First-principles data

* Al-doped rutile TiO2 with 2 Al replacing Ti and 1 O vacancy per 8 formula units, lowest-energy arrangement considered, +2% biaxial epitaxial strain, (101) film, SG P1, axes as in ideal rutile: PBEsol on r²SCAN+rVV10 geometries (remark: not checked against measurements) average oxygen Born charge along a -2.45 e, mean Born charge of oxygen in the b direction -2.47 e, average Born effective charge of O along the c axis -3.01 e
* gaseous TiCp(NH2), name: amido(cyclopentadienyl)titanium: PBE0-D3(BJ)//ωB97X-D3(BJ) (remark: not checked against measurements) first vertical ionization energy 6.07 eV, adiabatic ionisation potential (AIP) 5.98 eV
* single Mn atom on S-deficient freestanding monolayer 1H-TaS2, one S atom removed from the top surface: RPBE on rev-vdW-DF2 geometries (remark: not checked against measurements; assumes that the spin changes freely) through-sheet diffusion barrier from above, starting at the landing site 2.52 eV, through-layer migration barrier for an atom landing on the lower face, relative to its landing site 2.55 eV
* oxygen vacancy near the a-Al2O3/a-InGa3Zn2O8 interface, 1.9 Å from interface 1 in a-Al2O3, coordinated by 2 Al and 1 Ga: DFT-HSE06 (remark: one site in one model; one charge is only metastable; a nearby site is lower; a lower state of another sort isn't counted; a lower structure may be missing; this method missed its lab check) thermodynamic charge-state transition energy (+2/+1) measured from the valence band top of amorphous InGa3Zn2O8 3.49 eV, thermodynamic transition level (+2/+1), energy below the conduction band minimum of amorphous InGa3Zn2O8 -0.63 eV, thermodynamic charge-state transition energy (+2/+1) measured from the valence band top of amorphous Al2O3 3.19 eV, thermodynamic transition level (+2/+1), energy below the conduction band minimum of amorphous Al2O3 2.24 eV, thermodynamic charge-state transition energy (+2/0) measured from the valence band top of amorphous InGa3Zn2O8 3.24 eV, thermodynamic transition level (+2/0), energy below the conduction band minimum of amorphous InGa3Zn2O8 -0.38 eV
* wz-AlN with a cation-site La concentration of 8.33%, film orientation (0001), -2% biaxial strain, Al44La4N48 simulation cell, one quasi-random structure: r²SCAN+rVV10 (remark: not checked against measurements) c-axis longitudinal acoustic velocity with piezoelectric stiffening 10.07 km s⁻¹
* single Ru adatom on a free-standing pristine 1T-PtS2 monolayer, saddle-point geometry for through-sheet diffusion: r²SCAN+rVV10 vertical distance from the sheet midplane 0.49 Å, QTAIM charge of Ru 0.73 e, Hirshfeld spin population of Ru, N↑ − N↓ 0.00 μB, total magnetization 0 μB, d_min(Ru–S) 2.16 Å, d_min(Ru–Pt) 2.55 Å
* gas-phase DI channel e⁻ + SiHFClI → 2e⁻ + SiHFI⁺ + Cl: ωB97M-V//ωB97X-D3(BJ) (remark: not checked against measurements) thermochemical reaction threshold ΔE(0 K) 12.46 eV
* Pt(111) with 0.9 F per nm² on its terrace, etch step *Pt + *F → PtF(g) (the Pt is an adatom, and takes F from the terrace), 1.07 nm² cell: RPBE//r²SCAN+rVV10 (remark: not checked against measurements; its electronic state is in doubt; the open-shell product is less sure) desorption energy (E_des) of the gas-phase product 3.81 eV
* interstitial H in amorphous In-Ga-Zn oxide (In:Ga:Zn = 10:1:1), mean over samples: HSE06 (relaxed in HSE06) + transition-state theory with r²SCAN prefactors (remark: a learned potential made the glass; the activation energy is too high, to judge by measurements) log10(D [cm²/s]) (q = +1, T = 100 °C) -20.2, log10(D [cm²/s]) (q = +1, T = 200 °C) -16.2, log10(D [cm²/s]) (q = +1, T = 300 °C) -13.5, log10(D [cm²/s]) (q = +1, T = 400 °C) -11.6
* electron-induced loss of a singly charged hydrogen cation from gas-phase RuH2(PF3)4 leaving neutral RuH(PF3)4 and 2 free electrons: PBE0-D3(BJ)//ωB97X-D3(BJ) (remark: not checked against measurements) thermochemical reaction threshold ΔE(0 K) 16.70 eV
* reactant complex of the gas-phase reaction Al(CH3CH(CH3)O)(CH3)2 + SiH(OSiH3)3 → Al(Si(OSiH3)3)(CH3CH(CH3)O)(CH3) + CH4, singlet; second reactant: a molecular model of a hydride; surface modeled: silica: ωB97M-V//ωB97X-D3(BJ) (remark: not checked against measurements) H_rel (298 K, separated reactants as zero) -96.0 kJ mol⁻¹
* indium gallium oxide (amorphous, 3 In per 1 Ga), O atom (bonded to 4 In; 2.75 Å from the defect) at an O vacancy (charge +2; the missing O was bonded to 4 In; nearest metals In at 2.4 Å, In at 2.5 Å, In at 2.6 Å, In at 3.1 Å and In at 3.2 Å): DFT-r2SCAN (remark: not checked against measurements; a learned potential made the glass; includes a lasting rearrangement of the glass; without the cell's charged background, about 0.2 eV higher per unit of positive charge; with the core hole its sign may differ) initial-state ΔBE(O 1s) vs. the O mean in the defect-free film 0.04 eV, initial-state oxygen 1s core-electron binding energy minus that of the same atom without the defect 0.26 eV